Calculated properties

Task: estimate the r2SCAN meta-GGA result for the 197Au Mössbauer spectrum of Ba3AuIn [Fmmm].
Answer: quadrupole splitting ΔEQ of Au 0.50 mm/s, EFG tensor eigenvalue Vzz for Au 4.07 ×10²¹ V/m² and EFG asymmetry parameter η at the Au site 1

Task: estimate the r2SCAN meta-GGA result for the 193Ir Mössbauer spectrum of La3Ir2Ga3 [C2/m].
Answer: quadrupole splitting ΔEQ of Ir 8.29 mm/s, EFG tensor eigenvalue Vzz for Ir 51.9 ×10²¹ V/m² and EFG asymmetry parameter η at the Ir site 0.46

Q: What does r2SCAN meta-GGA give for the 197Au Mössbauer spectrum of Sr2Au2Ga [C2/c]?
A: The quadrupole splitting ΔEQ of Au is 3.35 mm/s, the EFG tensor eigenvalue Vzz for Au is 31.3 ×10²¹ V/m² and the EFG asymmetry parameter η at the Au site is 0.23.

Q: What does r2SCAN meta-GGA give for the 197Au Mössbauer spectrum of Nb12AuSn3 [Pmmm]?
A: The quadrupole splitting ΔEQ of Au is 0.54 mm/s, the EFG tensor eigenvalue Vzz for Au is 5.09 ×10²¹ V/m² and the EFG asymmetry parameter η at the Au site is 0.14.

Q: What does r2SCAN meta-GGA give for the 197Au Mössbauer spectrum of YAu2In [P63/mmc]?
A: The quadrupole splitting ΔEQ of Au is -0.60 mm/s, the EFG tensor eigenvalue Vzz for Au is -5.70 ×10²¹ V/m² and the EFG asymmetry parameter η at the Au site is 0.00.

Q: What does r2SCAN meta-GGA give for the 193Ir Mössbauer spectrum of IrCuGe4 [I4/mcm]?
A: The quadrupole splitting ΔEQ of Ir is -0.11 mm/s, the EFG tensor eigenvalue Vzz for Ir is -0.72 ×10²¹ V/m² and the EFG asymmetry parameter η at the Ir site is 0.00.

Q: What does r2SCAN+rVV10 give for the 193Ir Mössbauer spectrum of 1T-IrTe2?
A: The quadrupole splitting ΔEQ of Ir is 0.84 mm/s, the EFG tensor eigenvalue Vzz for Ir is 5.45 ×10²¹ V/m² and the EFG asymmetry parameter η at the Ir site is 0.00.

Task: estimate the r2SCAN meta-GGA result for the 197Au Mössbauer spectrum of La4Ru2Au [Cc].
Answer: quadrupole splitting ΔEQ of Au 3.74 mm/s, EFG tensor eigenvalue Vzz for Au 31.8 ×10²¹ V/m² and EFG asymmetry parameter η at the Au site 0.83

Q: What does r2SCAN meta-GGA give for the 193Ir Mössbauer spectrum of ScIrPtIn [I-4m2]?
A: The quadrupole splitting ΔEQ of Ir is 1.18 mm/s, the EFG tensor eigenvalue Vzz for Ir is 7.65 ×10²¹ V/m² and the EFG asymmetry parameter η at the Ir site is 0.00.

Task: estimate the r2SCAN meta-GGA result for the 193Ir Mössbauer spectrum of MoRh2Ir [Amm2].
Answer: quadrupole splitting ΔEQ of Ir 0.63 mm/s, EFG tensor eigenvalue Vzz for Ir 3.91 ×10²¹ V/m² and EFG asymmetry parameter η at the Ir site 0.51

Task: estimate the r2SCAN+rVV10 result for the 197Au Mössbauer spectrum of AuSnPSe3 [P-1].
Answer: quadrupole splitting ΔEQ of Au -3.52 mm/s, EFG tensor eigenvalue Vzz for Au -33.0 ×10²¹ V/m² and EFG asymmetry parameter η at the Au site 0.21

Q: What does r2SCAN meta-GGA give for the 197Au Mössbauer spectrum of Cu3AuS2 [P1]?
A: The quadrupole splitting ΔEQ of Au is -3.75 mm/s, the EFG tensor eigenvalue Vzz for Au is -34.7 ×10²¹ V/m² and the EFG asymmetry parameter η at the Au site is 0.32.

Q: What does r2SCAN meta-GGA give for the 197Au Mössbauer spectrum of Y2AuB2 [Cmmm]?
A: The quadrupole splitting ΔEQ of Au is 0.47 mm/s, the EFG tensor eigenvalue Vzz for Au is 4.20 ×10²¹ V/m² and the EFG asymmetry parameter η at the Au site is 0.64.

Task: estimate the r2SCAN meta-GGA result for the 197Au Mössbauer spectrum of Rb6Au2O [P21/c].
Answer: quadrupole splitting ΔEQ of Au 0.51 mm/s, EFG tensor eigenvalue Vzz for Au 4.80 ×10²¹ V/m² and EFG asymmetry parameter η at the Au site 0.14

Task: estimate the r2SCAN meta-GGA result for the 193Ir Mössbauer spectrum of MnIrCuGa [F-43m].
Answer: quadrupole splitting ΔEQ of Ir 0.20 mm/s, EFG tensor eigenvalue Vzz for Ir 1.32 ×10²¹ V/m² and EFG asymmetry parameter η at the Ir site 0.00

Q: What does r2SCAN meta-GGA give for the 193Ir Mössbauer spectrum of GdIr2B2 [Fddd]?
A: The quadrupole splitting ΔEQ of Ir is 3.63 mm/s, the EFG tensor eigenvalue Vzz for Ir is 23.4 ×10²¹ V/m² and the EFG asymmetry parameter η at the Ir site is 0.15.

Task: estimate the r2SCAN meta-GGA result for the 193Ir Mössbauer spectrum of IrAuSn2 [P-3m1].
Answer: quadrupole splitting ΔEQ of Ir -1.45 mm/s, EFG tensor eigenvalue Vzz for Ir -9.39 ×10²¹ V/m² and EFG asymmetry parameter η at the Ir site 0.00

Q: What does r2SCAN meta-GGA give for the 197Au Mössbauer spectrum of Cu2AgAu2 [P4/mbm]?
A: The quadrupole splitting ΔEQ of Au is 1.68 mm/s, the EFG tensor eigenvalue Vzz for Au is 13.8 ×10²¹ V/m² and the EFG asymmetry parameter η at the Au site is 0.99.

Task: estimate the r2SCAN meta-GGA result for the 193Ir Mössbauer spectrum of La8CoIrAu2 [P2/m].
Answer: quadrupole splitting ΔEQ of Ir 6.79 mm/s, EFG tensor eigenvalue Vzz for Ir 42.2 ×10²¹ V/m² and EFG asymmetry parameter η at the Ir site 0.51

Task: estimate the r2SCAN meta-GGA result for the 193Ir Mössbauer spectrum of MgRh2IrB [P4/mmm].
Answer: quadrupole splitting ΔEQ of Ir -4.30 mm/s, EFG tensor eigenvalue Vzz for Ir -27.9 ×10²¹ V/m² and EFG asymmetry parameter η at the Ir site 0.00

Q: What does r2SCAN+rVV10 give for the 197Au Mössbauer spectrum of SrGdAuTe3 [Cmcm]?
A: The quadrupole splitting ΔEQ of Au is 0.73 mm/s, the EFG tensor eigenvalue Vzz for Au is 6.19 ×10²¹ V/m² and the EFG asymmetry parameter η at the Au site is 0.82.

Q: What does r2SCAN meta-GGA give for the 193Ir Mössbauer spectrum of Sr2IrSn6 [Amm2]?
A: The quadrupole splitting ΔEQ of Ir is -2.14 mm/s, the EFG tensor eigenvalue Vzz for Ir is -13.3 ×10²¹ V/m² and the EFG asymmetry parameter η at the Ir site is 0.53.

Q: What does r2SCAN meta-GGA give for the 197Au Mössbauer spectrum of V4AuGa [Cmmm]?
A: The quadrupole splitting ΔEQ of Au is -1.70 mm/s, the EFG tensor eigenvalue Vzz for Au is -16.0 ×10²¹ V/m² and the EFG asymmetry parameter η at the Au site is 0.02.

Task: estimate the r2SCAN+rVV10 result for the 197Au Mössbauer spectrum of AuBi2Se [R-3m].
Answer: quadrupole splitting ΔEQ of Au -1.17 mm/s, EFG tensor eigenvalue Vzz for Au -11.0 ×10²¹ V/m² and EFG asymmetry parameter η at the Au site 0.00